{"formula": "Ge5S2SeTe2", "sg": "I4mm", "xc": "DFT (PBE)", "me* [m0]": 0.20}
{"formula": "Al2PAs", "sg": "Cm", "xc": "DFT (PBEsol)", "remark": "doubtful", "me* [m0]": 0.31}
{"formula": "rubidium lanthanum tin oxide RbLaSn2O6", "sg": "I-42m", "xc": "mBJ", "me* [m0]": 0.35}
{"formula": "calcium tin molybdenum oxide CaSnMoO6", "sg": "P312", "xc": "DFT (PBEsol)", "me* [m0]": 0.76}
{"formula": "21R-SiC", "sg": "R3m", "xc": "DFT (PBE)", "me* [m0]": 0.52, "expt.": "SiC (alpha, wurtzite, P63mc): electron mass = 0.6 m_e (300 K)"}
{"formula": "gallium aluminum oxide Ga3AlO6", "sg": "R3", "case": "+1.6% biaxial strain in the (0001) plane", "xc": "DFT (PBE)", "me* [m0]": 0.27}
{"formula": "W4S5Se3", "sg": "Pm", "case": "+0.5% biaxial strain in the (001) plane", "xc": "GFN1-xTB (tight binding)", "me* [m0]": 0.57}
{"formula": "In2BN3", "sg": "P63mc", "xc": "DFT (LDA)", "me* [m0]": 0.11}
{"formula": "scandium indium aluminum oxide ScIn2AlO6", "sg": "R3", "xc": "DFT (PBEsol)", "remark": "doubtful: the differences between the cells may be largely numerical noise or rounding", "me* [m0]": 0.32}
{"formula": "Zr3Se2S4", "sg": "P-1", "case": "+1% biaxial strain in the (001) plane", "xc": "TASK", "remark": "doubtful", "me* [m0]": 0.70}
{"formula": "strontium indium phosphide SrIn2P2", "sg": "P63/mmc", "xc": "DFT (PBEsol)", "remark": "doubtful: the gap is so narrow that the bands may be inverted", "me* [m0]": 0.06}
{"formula": "Zr2GeSiO8", "sg": "I-4", "xc": "DFT (PBE)", "me* [m0]": 1.55}
{"formula": "bismuth indium gallium oxide BiIn2GaO6", "sg": "R3", "xc": "vdW-DF-cx", "me* [m0]": 1.10}
{"formula": "B1 lithium chloride", "case": "+0.8% biaxial strain in the (110) plane", "xc": "rSCAN", "me* [m0]": 0.47}
{"formula": "barium gallium niobium oxide Ba2GaNbO6", "sg": "Pmm2", "xc": "DFT (PBE)", "remark": "doubtful", "me* [m0]": 0.71}
{"formula": "AlB5N6", "sg": "R3", "case": "at 6 GPa", "xc": "DFT (PBEsol)", "me* [m0]": 0.45}